A surface Hf atom (bonded to 6 O, and to N of the adsorbate; 1.9 Å below the adsorbate-free surface's top heavy atom) beside the adsorbed product of the step O-H* + Sn(NMe2)4 → O-Sn(NMe2)3* + HNMe2 on hydroxylated monoclinic HfO2(-111), with 2.3 terminal OH, 2.3 bridging OH and 2.3 H2O per nm² (coverage 0.76 per nm²) was studied in PBEsol ΔSCF on r²SCAN+rVV10 geometries (remark: its lab check passed, but had no case like this; the product may have lower forms; less sure for a transition metal in a compound), where its Hf 4f7/2 chemical shift referenced to the substrate's own Hf 4f7/2 line equals 0.09 eV.